We ran r²SCAN on a V_N–2H complex near the interface of SiO<sub>2</sub> on the polar Al<sub>0.25</sub>Ga<sub>0.75</sub>N faces (within Al<sub>0.25</sub>Ga<sub>0.75</sub>N at 1.3 Å from interface 1, formed by SiO<sub>2</sub> and the metal-polar (0001) surface of Al<sub>0.25</sub>Ga<sub>0.75</sub>N) (remark: one site in one model; the passivant doesn't stay bonded at the defect; the defect moves or rebonds away from this site; this method missed its lab check) and found that its bond length N-H (q = +1) is 1.017 Å, its harmonic N–H stretching wavenumber in charge state +1 is 3455 1/cm, its anharmonic N-H stretch wavenumber, charge state +1 is 3293 1/cm, its harmonic N-D stretch wavenumber at charge state +1 is 2524 1/cm and its ν<sub>anh</sub>(N-D), charge +1 is 2437 1/cm.